r2SCAN gives ordered Sn0.5Ge0.5O2 in No. 30 a heat of formation of -1.8 eV atom⁻¹.

LDA predicts that Mg2YAg in No. 216 has a heat of formation of -0.2 eV atom⁻¹.

r2SCAN predicts that Hf2WRu in P4/mmm has a heat of formation of -0.3 eV atom⁻¹.

PET-OMAD-S (machine-learned potential) predicts that VMo in P4/nmm (2 + 2 superlattice) has a heat of formation of -0.1 eV atom⁻¹.

PET-MAD-S 1.6 (machine-learned potential) gives ordered InP0.5Sb0.5 in No. 122 a heat of formation of -0.3 eV atom⁻¹.

r2SCAN predicts that ordered Ba0.25Ca0.75O in No. 221 has a heat of formation of -2.9 eV atom⁻¹.

SevenNet-l3i5 (machine-learned potential) gives Au2TiAl in No. 123 a heat of formation of -0.4 eV atom⁻¹.

BLYP gives Zn6S2Te3Se in Cm (remark: doubtful: it includes the strain energy of another functional's geometry) a heat of formation of -0.6 eV atom⁻¹.

r2SCAN predicts that ScCu2Al in No. 225 has a heat of formation of -0.4 eV atom⁻¹.

HSE06 gives Ga4PNSb2 in Amm2 a heat of formation of 0.0 eV atom⁻¹.

vdW-DF2 predicts that PbSiO4 in No. 65 (remark: doubtful: it includes the strain energy of another functional's geometry) has a heat of formation of -1.4 eV atom⁻¹.

HSE06 predicts that Pb3SnTe4 in No. 12 has a heat of formation of -0.4 eV atom⁻¹.

r2SCAN+rVV10 gives Cu5SbTe2 in No. 139 a heat of formation of 0.0 eV atom⁻¹.

LDA predicts that Ga3SbTe2 in No. 164 has a heat of formation of -0.1 eV atom⁻¹.

PBEsol predicts that Zr2WAu in No. 225 has a heat of formation of -0.2 eV atom⁻¹.

PET-OMat-S (machine-learned potential) predicts that TiNbN in No. 129 has a heat of formation of -1.1 eV atom⁻¹.

PET-OMAD-S (machine-learned potential) predicts that SrCd2PbTeSe3 in No. 6 has a heat of formation of -0.8 eV atom⁻¹.

r2SCAN gives PdLiIn2 in No. 225 a heat of formation of -0.5 eV atom⁻¹.

PBEsol predicts that TaPt in No. 166 has a heat of formation of -0.4 eV atom⁻¹.

MACE-MPA-0 (machine-learned potential) predicts that PtGe2 in Fm-3m has a heat of formation of -0.3 eV atom⁻¹.

optB86b-vdW predicts that Nb3WS8 in No. 12 (remark: doubtful: it includes the strain energy of another functional's geometry) has a heat of formation of -1.0 eV atom⁻¹.

PBEsol gives Mg2YZn3 in P4/mmm a heat of formation of -0.2 eV atom⁻¹.

r2SCAN+SOC gives Y2Zn6Mg in P-3m1 (remark: doubtful: it includes the strain energy of another functional's geometry) a heat of formation of -0.3 eV atom⁻¹.

MS2 predicts that Na2HgTe in No. 225 (remark: doubtful: it includes the strain energy of another functional's geometry) has a heat of formation of -0.6 eV atom⁻¹.